| Formula | Symmetry | Functional | Result | measured |
|---|---|---|---|---|
| rhombohedral Zr₃Fe₈In | R3m, No. 160 | DFT (r2SCAN) | magnetisation 1.02 T; spin polarisation at Fermi level -12 % | - |
| BaMnSe3 | C2/c | r²SCAN+rVV10 | elastic constant (C44) 0.6 GPa; elastic constant (C55) 10.3 GPa; elastic constant (C66) 22.6 GPa; elastic constant (C15) -0.1 GPa; elastic constant (C25) -0.2 GPa; elastic constant (C35) 10.4 GPa | - |
| rhombohedral PbNb₂O₆ | R3m, No. 160 | DFT (r2SCAN) | energy above hull 7 meV/atom; cohesive energy 6.24 eV/atom; density 6.55 g/cm³; formation energy with spin-orbit coupling -2.565 eV/atom | density 6.48 g/cm³ (changbaiite) |
| hexagonal Y₂Ni₃Zn | P6₃/mmc, No. 194 | DFT (r2SCAN) | interband ε2 (3 eV) 12; interband ε2 (5 eV) 5.2 | - |
| monoclinic La₅Pd₅Zn₂ | C2/m, No. 12 | DFT (r2SCAN) | formation energy -0.72 eV/atom | - |
| CrVO4-type InPO4 | Cmcm | DFT (r2SCAN) | r2SCAN gap without the coupling 3.52 eV | band gap 4.5 eV (orthorhombic) |
| monoclinic Sc₄Pt₂Zn₅ | P2/m, No. 10 | DFT (r2SCAN) | states at the Fermi level per eV per atom of its element (Sc 3d) 0.87; states at the Fermi level per eV per atom of its element (Pt 5d) 0.12; states at the Fermi level per eV per atom of its element (Zn 3d) 0.008 | - |
| rhombohedral CsRu(PO₄)₂ | R3̄, No. 148 | DFT (r2SCAN) | magnetic moment 0.00 μB/atom | - |
| tetragonal Ba₄Sr₅Ca₄ | I4/m, No. 87 | DFT (r2SCAN) | density 2.66 g/cm³ | - |
| triclinic Mg₃Ti₉O₂₀ | P1, No. 1 | r²SCAN+U | elastic constant (C11) 279 GPa; elastic constant (C12) 174 GPa; elastic constant (C13) 104 GPa; elastic constant (C22) 276 GPa; elastic constant (C23) 101 GPa; elastic constant (C33) 277 GPa | - |
| monoclinic Sc₆Pt₅Al | P2/m, No. 10 | DFT (r2SCAN) | states at the Fermi level 0.59 per eV per atom | - |
| orthorhombic La₃PtGa₃ | Imm2, No. 44 | DFT (r2SCAN) | states at the Fermi level 0.96 per eV per atom | - |
| tetragonal Ta₄W | I4/m, No. 87 | DFT (r2SCAN) | elastic constant (C16) 11.3 GPa | - |
| orthorhombic AgPtSe₄ | Imma, No. 74 | r²SCAN+rVV10 | nearest neighbours (Se–Se) 2.34 Å; nearest neighbours (Pt–Se) 2.49 Å; nearest neighbours (Ag–Se) 2.50 Å | - |
| tetragonal Fr₂AgCl₇ | I4/mmm, No. 139 | r²SCAN+rVV10 | volume 30.4 Å³/atom | - |
| orthorhombic Na₂MnCl₄ | Pbam, No. 55 | r²SCAN+U | shear modulus 13.7 GPa; Young's modulus 35.6 GPa; Poisson ratio 0.30; density 2.55 g/cm³; hydrostatic bulk modulus 29.6 GPa; universal anisotropy index 0.32 | density 2.54 g/cm³ (Sr2PbO4 type, single crystal, X-ray density) |
| tetragonal Zr₂RuPdBi₂ | I4̄2d, No. 122 | DFT (r2SCAN) | energy above hull 0.0 meV/atom; cohesive energy 5.02 eV/atom; density 10.03 g/cm³; formation energy with spin-orbit coupling -0.577 eV/atom | - |
| rhombohedral NaTl₂F₇ | R3̄m, No. 166 | DFT (r2SCAN) | electron mass (in the ab plane) 0.48 m_e; electron mass (along c) 0.56 m_e | - |
| KAu(SO4)2 | P-1 | DFT (r2SCAN) | electron density of states mass 16 m_e; effective density of conduction states at 300 K 1.6e+21 per cm³; distance to the next conduction band 3.24 eV; hole mass 3.4 m_e; hole density of states mass 3.9 m_e; effective density of valence states at 300 K 1.9e+20 per cm³ | - |
| hexagonal Nb₂Fe₃Pt | P6₃/mmc, No. 194 | DFT (r2SCAN) | unscreened plasma energy of free electrons 2.51 eV; least unscreened plasma energy over polarisations 1.83 eV; lowest plasmon 18.13 eV; plasmonic quality −ε1/ε2 at 633 nm 0.20; sunlight absorbed by an opaque piece 36 %; daylight through a 10 nm film 18 % | - |
| monoclinic CaNiTi₂O₆ | C2/c, No. 15 | r²SCAN+U | mean spins with what they induce (Ni) 2 μB | - |
| orthorhombic NiPtZn₆ | Fmmm, No. 69 | DFT (r2SCAN) | unscreened plasma energy of free electrons 7.30 eV; least unscreened plasma energy over polarisations 6.54 eV; lowest plasmon 14.09 eV; plasmonic quality −ε1/ε2 at 633 nm 0.66; sunlight absorbed by an opaque piece 27 %; daylight through a 10 nm film 25 % | - |
| tetragonal PdPt₇Ge₂Bi₂ | I4/mmm, No. 139 | DFT (r2SCAN) | states at the Fermi level per eV per atom of its element (Pd 4d) 0.72; states at the Fermi level per eV per atom of its element (Pt 5d) 0.42; states at the Fermi level per eV per atom of its element (Ge 4s) 0.045; states at the Fermi level per eV per atom of its element (Ge 4p) 0.26; states at the Fermi level per eV per atom of its element (Bi 6s) 0.057; states at the Fermi level per eV per atom of its element (Bi 6p) 0.46 | - |
| orthorhombic V₁₂Au₃Si | Pmmm, No. 47 | DFT (r2SCAN) | plasma frequency 1.58 eV; rms Fermi velocity 1.10 ×10⁵ m/s; resistivity times mean free path 23.8 ×10⁻¹⁶ Ω m²; lowest plasma frequency 1.15 eV; highest plasma frequency 1.86 eV; resistivity times mean free path along best axis 17.3 ×10⁻¹⁶ Ω m² | - |